DFT results

## α-cristobalite SiO2(101) with 4.9 single silanols per nm², reaction OH* + NH3 → NH2* + H2O (surface group's replacement), 1.63 nm² cell
r2SCAN+rVV10 results
top of the slab's occupied states referenced to vacuum before the step: -8.31 eV
vacuum-aligned lowest empty level of the slab before the surface reaction: -1.60 eV
transition-state shift in the cell's outward dipole with respect to the surface before the reaction step: 0.17 e Å

## β-Si3N4(0001) with 6.0 NH2 and 6.0 NH per nm², reaction N-SiH(NMe2)2* + NH2 → N-SiH(NMe2)(NMeCH2)* + NH3 (hydrogen abstraction by a radical; following N-H* + SiH(NMe2)3 → N-SiH(NMe2)2* + HNMe2; the grafted Si is bonded to one NH of the surface), 1.50 nm² cell
r2SCAN+rVV10 results
top of the slab's occupied states referenced to vacuum before the step: -4.39 eV
vacuum-aligned lowest empty level of the slab before the surface reaction: -0.66 eV
transition-state shift in the cell's outward dipole with respect to the surface before the reaction step: -0.27 e Å

## hydroxylated α-Al2O3(0001), with 15.3 bridging OH per nm², reaction O-H* + O-Ta(NMe2)4* → (O)2Ta(NMe2)3* + HNMe2 (later ligand exchange; following O-H* + Ta(NMe2)5 → O-Ta(NMe2)4* + HNMe2; the grafted Ta is bonded to one O of the surface), 1.37 nm² cell
r2SCAN+rVV10 results
vacuum-referenced highest occupied level of the reacted slab once any volatile product has desorbed: -4.64 eV
E_LUMO − E_vac of the slab after reaction, with any gaseous byproduct removed: -1.23 eV
change in outward dipole moment per cell from the pre-reaction to the post-reaction surface (any gaseous product removed): -0.11 e Å

## hydroxylated monoclinic ZrO2(-111), with 4.5 bridging OH per nm², reaction O-H* + Zr(OMe)4 → O-Zr(OMe)3* + MeOH (first ligand exchange), 1.33 nm² cell
r2SCAN+rVV10 results
top of the slab's occupied states referenced to vacuum before the step: -6.53 eV
vacuum-aligned lowest empty level of the slab before the surface reaction: -2.10 eV
transition-state shift in the cell's outward dipole with respect to the surface before the reaction step: 0.43 e Å

## clean Si(001)-2×1 with a top layer of P, neutral In atom on Si's site, 2.36 nm² cell
r2SCAN+rVV10 results
remark: its k-points omit Γ, so the gap may be too wide
highest occupied level of the slab (with In in the fourth atomic layer (under a dimer row), relative to vacuum): -5.75 eV
lowest unoccupied level of the slab (with In in the fourth atomic layer (under a dimer row), relative to vacuum): -5.61 eV
highest occupied level of the slab (with In in the sixth atomic layer, relative to vacuum): -5.78 eV
lowest unoccupied level of the slab (with In in the sixth atomic layer, relative to vacuum): -5.67 eV

## Br-Si(100) surface (2×1, 1 Br on each dimer atom), etch step (*Si)2(*SiBr)SiBr + H2O(g) → (*Si)2(*SiBr)Si(OH) + HBr(g) (H2O replacing Br), 1.18 nm² cell
r2SCAN+rVV10 results
remark: its k-points omit Γ, so the gap may be too wide
highest occupied orbital energy of the initial slab on the absolute vacuum scale: -5.95 eV
LUMO level of the slab before the etch step (E_vac = 0): -4.47 eV
vacuum-referenced energy of the slab's highest occupied state after reaction and desorption of any volatile product: -5.91 eV
vacuum-referenced energy of the slab's lowest unoccupied state after reaction and desorption of any volatile product: -4.41 eV

## adsorbate-free AlN(11-20), neutral As atom on N's site, 1.07 nm² cell
r2SCAN+rVV10 results
remark: its k-points omit Γ, so the gap may be too wide
highest occupied level of the slab (with As in the fifth atomic layer, relative to vacuum): -5.44 eV
lowest unoccupied level of the slab (with As in the fifth atomic layer, relative to vacuum): -2.09 eV

## clean In0.5Ga0.5As(110), etch step *AsH + HF(g) → F (on 1 In) + *AsH-H (HF splitting its H-F bond; once the site has reacted with 1 HF), 1.46 nm² cell
r2SCAN+rVV10 results
remark: its k-points omit Γ, so the gap may be too wide; the alloy is an ordered stand-in
highest occupied orbital energy of the initial slab on the absolute vacuum scale: -5.63 eV
LUMO level of the slab before the etch step (E_vac = 0): -3.97 eV